Calculated properties

Compound  Symmetry  Case  Method  Remark  Surface energy per unit area [J m-2]
Li3Mo2AlO6  C2/m  (100) surface, 9.0 Å film  PET-OMat-S (machine-learned potential)  -  1.42
tetragonal Ca4ZnO5  I4/m  (110) slab, 15.9 Å slab  PBE  -  1.06
monoclinic Cd2ZnS3  C2  (100) slab, 6.0 Å slab  r2SCAN+D4  doubtful: it includes the strain energy of another functional's geometry  0.60
L10 NiFe  -  (101) slab, 12.1 Å slab  EAM (force field)  -  1.76
monoclinic YSc2In3N6  C2/m  (100) slab, 7.0 Å slab  PBEsol  -  1.19
tetragonal InAl2As3  I-4m2  (100) slab, 4.1 Å slab  SCAN  doubtful: it includes the strain energy of another functional's geometry  0.62
rhombohedral InBP2  R3m  (11-20) slab, 7.3 Å slab  optB88-vdW  doubtful: it includes the strain energy of another functional's geometry  0.22
GaAlSb2  Pmc21  (010) surface, 7.6 Å film  SevenNet-0 (machine-learned potential)  -  0.41
Heusler VMn2Al  -  (110) slab, 6.1 Å slab  PBEsol  doubtful  2.77
TiGe2O6  C2  (001) surface, 17.3 Å film  PBEsol  -  0.71
PdCo2Si6  P-3m1  (10-10) surface, 13.1 Å film  r²SCAN  -  1.76
orthorhombic ordered NiSi0.5Ge0.5  Pmc21  (110) slab, 8.7 Å slab  rev-vdW-DF2  doubtful: it includes the strain energy of another functional's geometry  1.62
tetragonal YAg2  I4/mmm  (100) slab, 7.3 Å slab  LDA  -  1.60
trigonal NiAuSn2  P-3m1  (11-20) slab, 4.2 Å slab  PBE  -  0.69
trigonal GeSb2Te4  -  (10-11) slab, 3.7 Å slab  PET-MAD-S 1.6 (machine-learned potential)  -  0.35
orthorhombic Mg2Cd  Cmcm  (001) slab, 10.1 Å slab  SevenNet-0 (machine-learned potential)  -  0.49